Computed values

formula, case, functional, remark, result
"Ge-doped GaSb (F-43m, 2.7×10²⁰ cm⁻³, 1.56% of Sb sites substituted)", "periodic array of neutral dopants, at the undoped r2SCAN+rVV10 lattice, no spin-orbit coupling", TASK on r2SCAN geometries, the same calculation in HSE06 missed its lab check, "ΔEBM (pristine host, rigid-band model, equal hole density) 0.322 eV; rigid-band optical mass of the undoped host at the same hole density 0.293 mₑ; bare plasma frequency ωp of the pristine host under rigid-band p-type doping to the same carrier density 1.14 eV"
"Sb_Zn-doped Zn2SnO4 (P4122) at 6.25% site fraction, 1.5×10²¹ Sb/cm³", "periodic array of neutral dopants, site beside 4 O, at the undoped r2SCAN lattice, site symmetry 2, no spin-orbit coupling", r²SCAN, the same calculation in HSE06 missed its lab check, "ΔEBM (pristine host, rigid-band model, equal electron density) 1.375 eV; Drude effective mass of the dopant-free host with as many conduction electrons, modelled with rigid bands 0.471 mₑ; bare plasma frequency ωp of the pristine host under rigid-band n-type doping to the same carrier density 2.13 eV"